Computed values

diamond cubic Si (Fd-3m), Pt on Si's site, net spin 1 μB at charge +1 and 0 μB at charge 0 by HSE06 (remark: the spin is unsure; the carrier changes its orbital on the way; such barriers missed their lab check, and real ones can be far lower) -> Marcus activation energy for hole capture by the defect in charge state 0 0.04 eV
substitutional P on the Al sublattice at the Σ5 (310)/[001] STGB in θ-CuAl<sub>2</sub>, area per solute atom of 0.91 nm² by PBEsol (remark: not checked against measurements) -> effect of solute on work of separation, per solute atom, Rice-Wang (positive = cohesion-enhancing, negative = embrittling), without solute rearrangement to other surface sites -0.20 eV
the W adatom on bcc W(211), in a larger cell of 165 sites, ideal cut by RPBE (remark: not checked against measurements) -> bulk-referenced formation energy 0.95 eV
theta-Al2O3 (C2/m), interstitial Cu, in the lowest form on its migration path by HSE06 (remark: not checked against measurements) -> minimum eigenvalue of the elastic dipole tensor P(q = +1), electron chemical potential at the VBM (positive for a defect that expands the host) 10.2 eV, intermediate principal component of the defect elastic dipole in charge state +1, Fermi energy at the valence-band maximum, positive for a defect that expands the host 11.9 eV, largest principal value of the elastic dipole tensor in charge state +1 with the Fermi level at the VBM (positive for lattice expansion) 20.9 eV
amorphous indium gallium zinc oxide with an atomic ratio of In:Ga:Zn = 3:2:1, O atom (bonded to 2 Ga and 1 Zn; 3.88 Å from the defect) at an O vacancy holding one H (charge -1; as H on metal; the missing O was bonded to 2 In and 2 Ga; nearest metals In at 2.0 Å, In at 2.3 Å, Ga at 2.3 Å, Ga at 2.3 Å and In at 2.9 Å) by HSE06 on r2SCAN geometries (remark: such values missed their lab check; a learned potential made the glass; it may ionize in a larger cell; metals trap two of the electrons, and in HSE06 such forms are almost never as stable as charge +1) -> oxygen-17 quadrupolar coupling C_Q 3.96 MHz
dissociative electron ionisation of an isolated ZnBr molecule (products: Zn, Br⁺, 2 e⁻) by CCSD(T)//ωB97X-D3(BJ) (remark: not checked against measurements) -> thermochemical threshold at 0 K 13.28 eV
a-InGaZnO<sub>4</sub> (low density, 5.24 g/cc), Ga atom (bonded to 4 O; 2.99 Å from the defect) at interstitial H (charge -1; as a hydroxyl; nearest metals Zn at 2.5 Å, In at 2.7 Å, Zn at 2.7 Å, Ga at 3.0 Å and Zn at 3.2 Å) by r2SCAN (remark: such values missed their lab check; a learned potential made the glass; metals trap two of the electrons, and in HSE06 such forms are almost never as stable as charge +1; includes a lasting rearrangement of the glass) -> ⁷¹Ga C_Q 25.5 MHz, η (EFG) 0.30
a free-standing (010) film of 6 cation layers cut from monoclinic (P21/c) ZrO2, bare by HSE06 on r2SCAN+rVV10 geometries (remark: not checked against measurements; the k-mesh can miss a band edge) -> ionisation energy (mean of both faces) 8.92 eV, electron affinity χ (two-surface average) 3.80 eV, computed electronic band gap (counting any surface states) 5.1 eV
non-crystalline HfO<sub>2</sub> with 6.7 surface OH groups per square nanometer, HfCl4 adsorbed on a full inhibitor layer of benzenethiol (bound by PhSH + OH* → C6H5S* + H2O; 4.2 per nm²), 10 Pa gas pressure, 1.19 nm² cell by transition-state theory on r2SCAN+rVV10 (remark: not checked against measurements; one patch of a glass that a learned potential made; with estimated vibrations) -> log10 of the equilibrium fractional coverage of the molecular (non-dissociated) precursor state at 250 °C, ignoring its reactions -9.4
gas-phase reaction SnMe3Cl → SnMe2Cl + Me by a collision-limit estimate on ωB97M-V//PBE0-D3(BJ) (remark: not checked against measurements) -> log10 of an upper bound on the high-pressure rate constant in s⁻¹ at 200 °C -13.4, log10 of an upper bound on the high-pressure rate constant in s⁻¹ at 300 °C -7.8, log10 of an upper bound on the high-pressure rate constant in s⁻¹ at 400 °C -3.9
hydroxylated (0001) surface of hexagonal La<sub>2</sub>O<sub>3</sub> with 10.0 OH groups per square nanometer, band of the O-H stretch of OH bonded to two La (mixed with the O-H stretch of OH bonded to three La; one mode per cell), 1.2 nm² surface cell by PBEsol (remark: not checked against measurements; one of several forms of this termination; rough, from few k-points) -> infrared intensity per cell, sum of the two in-plane polarizations 8.2 km/mol
the gas-phase reaction LaEt3 → LaHEt2 + C2H4 by PBE0-D3(BJ) (remark: not checked against measurements; the saddle lies below the separated products) -> one-step enthalpy of the transition state relative to the reactants at 298 K 89.8 kJ/mol, ΔS^‡ for one step at 298 K, 1 bar 1 J/(mol K)
GaN(0001) with 0.75 ML NH<sub>2</sub> and 0.25 ML NH<sub>3</sub> on the top-layer Ga atoms, band of the rock of NH2 bonded to Ga (mixed with the wag of NH2 bonded to Ga; the 2nd highest in wavenumber of 3 such; 4 modes per cell), 1.0 nm² surface cell by r2SCAN+rVV10 (remark: not checked against measurements; the slab has an unscreened polarization field) -> absolute IR intensity A per cell (E-field perpendicular to the surface) 13 km/mol
beryllium selenide (BeSe) (F-43m), slip by 1/2[1-10] on the (110) plane by LDA on r2SCAN geometries (remark: not checked against measurements) -> unstable stacking fault energy γ<sub>usf</sub> with relaxation only normal to the slip plane 1767 mJ/m²
amorphous In-Ga oxide (In:Ga = 2:1), O atom (of those within 4 Å) whose 1s level changes most at interstitial H (charge -1) by LAK ΔSCF on r2SCAN geometries (remark: not checked against measurements; a learned potential made the glass; without the cell's charged background, about 0.2 eV higher per unit of positive charge; some sites include a lasting rearrangement of the glass; most sites probably have a lower form) -> O 1s BE shift vs. the defect-free film's O mean (average of 8 sites) -0.42 eV, O 1s core-level binding energy shift relative to the O average in the defect-free film (minimum over 8 sites) -0.90 eV, highest O 1s core-level shift among 8 sites, relative to the mean O 1s binding energy of the defect-free film 0.07 eV
F⁻ formation from gas-phase SiF<sub>2</sub>ClBr⁻ by neutral loss of SiFClBr by ωB97M-V//ωB97X-D3(BJ) (remark: not checked against measurements) -> dissociation energy at 0 K 4.05 eV
non-crystalline In-Zn oxide of metal composition In:Zn = 1:1, O atom (bonded to 2 In and 2 Zn; 3.57 Å from the defect) at interstitial H (charge -1; as a hydroxyl; nearest metals Zn at 2.5 Å, Zn at 2.5 Å, Zn at 2.6 Å, In at 2.6 Å and In at 2.6 Å) by r2SCAN (remark: not checked against measurements; a learned potential made the glass; metals trap two of the electrons, and in HSE06 such forms are almost never as stable as charge +1; without the cell's charged background, about 0.2 eV higher per unit of positive charge; with the core hole its sign may differ) -> O 1s binding energy shift without final-state effects, relative to the O average in the defect-free film -0.11 eV, initial-state chemical shift of the O 1s XPS binding energy from the same atom's defect-free value -0.22 eV
Zn at the Cu(111)/TiN(111) coincidence interface with Ti-terminated TiN, substitutional solute on the Cu sublattice at 1.1 Å from the interfacial plane, 0.66 nm² per solute, 4:3 supercell matching, rotation 30°, in-plane strain in TiN of -2.4% and -2.4% by r2SCAN (remark: not checked against measurements; an idealized interface, with no sites tried inside the TiN) -> impurity segregation energy with respect to the substitutional position in bulk Cu (negative = attractive) -0.08 eV
amorphous In-Ga-Zn oxide (In:Ga:Zn = 1:3:2), O atom (bonded to 3 Ga; 3.01 Å from the defect) at an O vacancy (charge +2; the missing O was bonded to 1 In and 2 Ga; nearest metals Ga at 2.3 Å, In at 2.3 Å, Ga at 2.8 Å, Ga at 3.2 Å and Ga at 3.2 Å) by r2SCAN (remark: such values missed their lab check; a learned potential made the glass) -> oxygen-17 quadrupolar coupling C_Q 5.60 MHz, η (EFG) 0.30
Ga DB backed by three N atoms near the GaN(0001)/HfO<sub>2</sub> interface, 0.7 Å into the GaN from interface 1, the Ga face, (0001), of GaN against HfO2, total charge +1, reaction: Ga-H + H on an anion → bare Ga + H2 by HSE06 (remark: one path at one site in one model; not checked against measurements) -> barrier for the forward reaction 0.81 eV, energy of the transition state relative to the final state 0.38 eV, reaction energy 0.43 eV
*CHNH<sub>2</sub> → *CHNH + *H on CoSi<sub>2</sub>(111) (Si-terminated) by RPBE//rev-vdW-DF2 (remark: not checked against measurements) -> reaction energy with each species adsorbed separately -0.25 eV
the Nb adatom on Al/Nb-terminated D022 Al3Nb(112), ideal cut by r2SCAN (remark: this method missed its lab check on pure metals' adatoms; its lowest form is Nb on Al's site plus Al adatom; a lower path may exist; uses lower magnetic states in which it wasn't relaxed) -> energy of the saddle point for diffusion perpendicular to [11-1] with respect to the unreconstructed defect 0.62 eV
gaseous Sb(iPr)Cl2, name: dichloro(isopropyl)antimony by ωB97M-V//ωB97X-D3(BJ) -> weight of Sb-centered 5p orbitals in the relaxed anion's excess-electron orbital 83 %, weight of Cl-centered 3p orbitals in the relaxed anion's excess-electron orbital 14 %, rms radius of the anion orbital holding the extra electron after geometry relaxation 1.9 Å
otherwise hydrogen-terminated Si(110) surface, reaction Ge2H6(g) → GeH3* + GeH3* (dissociative adsorption) at two bonded surface atoms (bare Ge and bare Ge), 1.25 nm² supercell by transition-state theory on rev-vdW-DF2//r2SCAN+rVV10 (remark: r2SCAN+rVV10 missed its lab check on barriers) -> log10(rate/s⁻¹) per free site from the gas at 1 Torr, 400 °C -1.1, log10(rate/s⁻¹) per free site from the gas at 1 Torr, 600 °C -0.4, log10(rate/s⁻¹) per free site from the gas at 1 Torr, 800 °C 0.0, log10(rate/s⁻¹) per free site from the gas at 1 Torr, 1000 °C 0.4, log10(k/s⁻¹) from the adsorbed state at 400 °C 7.2, log10(k/s⁻¹) from the adsorbed state at 600 °C 8.4